When Al segregant at the coincidence interface between Ir(111) and β-Si3N4(0001) (most stable site, one solute atom per 1.60 nm², matched at 25:3 surface cells, rotated by 30°, Si3N4 strained by 3.2% and 3.2%) is calculated with r2SCAN meta-GGA (remark: an idealized interface, with no sites tried inside the Si3N4), the shortest Al-N distance from the solute is 1.90 Å, the Bader charge of the Al solute is 2.26 e, the Hirshfeld magnetic moment of the Al solute is 0.00 μB and the Voronoi volume of the Al solute is 15.4 Å³.

When Al at the coincidence boundary between Mo (110) and hexagonal wurtzite AlN (000-1) terminated by N (most stable site, one solute atom per 0.84 nm², matched at 6:5 surface cells, rotated by 19.5°, AlN strained by 1.4% and -0.6%) is calculated with r2SCAN meta-GGA (remark: an idealized interface, with no sites tried inside the AlN), the shortest Al-N distance from the solute is 2.15 Å, the shortest Al-Mo distance from the solute is 2.69 Å, the Bader charge of the Al solute is 1.27 e and the Voronoi volume of the Al solute is 15.1 Å³.

When Al at the coincidence boundary between Cu (111) and hexagonal wurtzite AlN (000-1) terminated by N (most stable site, one solute atom per 0.72 nm², matched at 13:9 surface cells, rotated by 13.9°, AlN strained by -2.2% and -2.2%) is calculated with r2SCAN meta-GGA (remark: an idealized interface, with no sites tried inside the AlN), the shortest Al-N distance from the solute is 2.06 Å, the shortest Al-Cu distance from the solute is 2.54 Å, the shortest Al-Al distance from the solute is 2.68 Å, the Bader charge of the Al solute is 2.02 e and the Voronoi volume of the Al solute is 12.2 Å³.